DFT results

With HSE06 on r2SCAN geometries, we obtain for a Zn atom (bonded to 4 O; 2.47 Å from the defect) at interstitial H (charge +1; as a hydroxyl; nearest metals Zn at 2.5 Å, Zn at 2.6 Å, Zn at 2.6 Å, In at 2.7 Å and In at 3.2 Å) in reduced-density amorphous InGaZnO4 (ρ = 5.24 g cm⁻³) (remark: such values missed their lab check; a learned potential made the glass; includes a lasting rearrangement of the glass) a ⁶⁷Zn C_Q of 18.7 MHz.